At the r2SCAN meta-GGA level, SnGaMgS4 (Imma) shows a shortest Ga–S distance of 2.30 angstrom, a shortest Mg–S distance of 2.59 angstrom and a shortest Sn–S distance of 2.66 angstrom. According to r2SCAN meta-GGA, Mg5Pd6Zn (Immm) has a shortest Pd–Zn distance of 2.66 angstrom and a shortest Mg–Pd distance of 2.70 angstrom. According to r2SCAN meta-GGA, Sc2Ca2Sb2O (I4/mmm) has a shortest Sc–O distance of 2.20 angstrom, a shortest Ca–O distance of 2.78 angstrom and a shortest Sc–Sb distance of 3.08 angstrom. According to r²SCAN+rVV10, Au3KCs2As2 (R-3m) has a shortest Au–As distance of 2.49 angstrom, a shortest Cs–As distance of 3.49 angstrom and a shortest K–Au distance of 3.95 angstrom. According to r2SCAN meta-GGA, PdRaTeO6 (P312) has a shortest Te–O distance of 1.94 angstrom, a shortest Pd–O distance of 2.01 angstrom and a shortest Ra–O distance of 2.75 angstrom. At the r2SCAN meta-GGA level, Ca4AsS2Cl (I4/mmm) shows a shortest Ca–As distance of 2.81 angstrom, a shortest Ca–Cl distance of 2.89 angstrom and a shortest Ca–S distance of 2.89 angstrom. According to r2SCAN meta-GGA, ZnMgBa3 (Cmcm) has a shortest Ba–Zn distance of 3.58 angstrom and a shortest Ba–Mg distance of 3.61 angstrom. At the r2SCAN meta-GGA level, Ga2Ir (Pnma) shows a shortest Ir–Ga distance of 2.54 angstrom. According to r²SCAN+U, KLaFeAmO6 (F-43m) has a shortest Fe–O distance of 1.97 angstrom, a shortest Am–O distance of 2.10 angstrom, a shortest K–O distance of 2.88 angstrom and a shortest La–O distance of 2.88 angstrom. At the r2SCAN meta-GGA level, In3Ba2Ge (Pmm2) shows a shortest In–Ge distance of 2.68 angstrom, a nearest-neighbour In–In distance of 2.77 angstrom, a shortest Ba–In distance of 3.69 angstrom and a shortest Ba–Ge distance of 3.72 angstrom. According to r2SCAN meta-GGA, Rb3CuPd2F9 (C2/m) has a shortest Cu–F distance of 1.93 angstrom, a shortest Pd–F distance of 2.12 angstrom and a shortest Rb–F distance of 2.90 angstrom. According to r2SCAN meta-GGA, Ta4C3 (R3m) has a shortest Ta–C distance of 2.14 angstrom.